Computed values

| Formula | Space group | System | Functional | Remark | Density of states within about 0.2 eV of the Fermi level [states/eV per atom] |
|---|---|---|---|---|---|
| Zr2PdGe2 | P4/mbm | (100) surface, 13.2 Å film | r²SCAN+D3(BJ)-ATM | - | 0.575 |
| ScNi2B2C | - | (100) slab, thickness ≈ 8 Å, indices referred to the ordered cell, Pd substituted for the outermost Ni | GGA-PBEsol | - | 0.541 |
| LaSc2Rh9 | C2/m | (100) slab, slab thickness = 12.6 Å | GGA-PBEsol | - | 1.035 |
| Mg3Pd | P63/mmc | (11-20) slab, slab thickness = 6.9 Å | SCAN+rVV10 | - | 0.435 |
| Sb5Se5S2 | C2/m | (100) slab, slab thickness = 6.6 Å | HSE06 hybrid DFT | doubtful | 0.226 |
| MoReS4 | Pc | isolated sheet, thickness of 2 layers | WC | - | 0.579 |
| Ti4CoAl3 | Cm | (010) slab, slab thickness = 7.5 Å | GGA-PBEsol | - | 1.086 |
| PtCu3 | R-3m | (11-20) surface, 6.6 Å film | N12 | doubtful: the k-mesh, or the interpolation on it, may be too coarse | 0.477 |